First-principles data

Q: What does r2SCAN give for MnCo3Si6 (Immm)?
A: The formation energy from the elements is -0.4 eV atom⁻¹.

Task: estimate the r²SCAN+U result for CaNi3O6 (R-3).
Answer: formation energy from the elements -1.4 eV atom⁻¹

Task: estimate the r²SCAN+rVV10 result for SbP4O12 (P-1).
Answer: formation energy from the elements -2.1 eV atom⁻¹

Task: estimate the r²SCAN+D4 result for the lithium hafnium chloride Li₂HfCl₆ (R3̄, #148).
Answer: formation energy from the elements -2.2 eV atom⁻¹

Task: estimate the r²SCAN+D4 result for the titanium sulfide Ti₁₅S₂₈ (P312, #149).
Answer: formation energy from the elements -1.5 eV atom⁻¹

Q: What does r2SCAN give for K15CuSi16O16N16 (P1) (no spin)?
A: The formation energy from the elements is -1.8 eV atom⁻¹.

Q: What does r²SCAN+rVV10 give for Ba2CaAs2 (P21/c)?
A: The formation energy from the elements is -1.4 eV atom⁻¹.

Q: What does r2SCAN give for Ca2PaN3 (C2/c)?
A: The formation energy from the elements is -1.7 eV atom⁻¹.